[r2SCAN] CsSbTeO6 (Imma), 121Sb Mössbauer spectrum: Sb isomer shift relative to InSb = 8.87 mm/s, Mössbauer quadrupole coupling of antimony = 3.97 mm/s, Vzz at the Sb nucleus = -9.07 ×10²¹ V/m², EFG asymmetry (Sb) = 0.36
[r2SCAN+U] LiCoMnO4 (Imma): mean net atomic charge of Li from Bader analysis = 0.90 e, mean net atomic charge of Co from Bader analysis = 1.50 e, mean net atomic charge of Mn from Bader analysis = 2.00 e, mean net atomic charge of O from Bader analysis = -1.10 e
[r2SCAN] Co4 Ni1 Sc5 (P4/mmm, tetragonal): number of electrons in occupied 3d states per Sc atom = 2.0, normalized first moment of the occupied Sc 3d projected density of states about EF = -1.76 eV, number of electrons in occupied 3d states per Co atom = 7.9, normalized first moment of the occupied Co 3d projected density of states about EF = -1.64 eV, number of electrons in occupied 3d states per Ni atom = 8.9, normalized first moment of the occupied Ni 3d projected density of states about EF = -2.01 eV
[r2SCAN+U+rVV10] Cu1 F12 Os2 (P1̄, triclinic): volume = 12.6 Å3/atom
[r2SCAN] Ga1 N2 S1 Zr4 (P6̄m2, hexagonal): N(EF) = 0.35 per eV per atom
[r2SCAN] O4 Se1 Zn1 (Pnma, orthorhombic): G = 34.0 GPa, Young's modulus = 87.8 GPa, Poisson's ratio ν = 0.29, density = 4.63 g/cm³, bulk modulus B = 65.4 GPa, universal anisotropy = 0.30
[r2SCAN] Ag3 In1 Sr3 (C2/m, monoclinic): E_f = -0.33 eV atom⁻¹
[r2SCAN] MgZr2Rh3 (P4/mmm): Drude plasma energy ħΩ_p = 4.20 eV, rms band velocity at the Fermi level = 4.64 ×10⁵ m/s, figure of merit ρ0λ = 14.3 ×10⁻¹⁶ Ω m², min. plasma freq. = 2.68 eV, largest principal plasma frequency = 4.78 eV, resistivity–mean free path product along the best axis = 11.1 ×10⁻¹⁶ Ω m²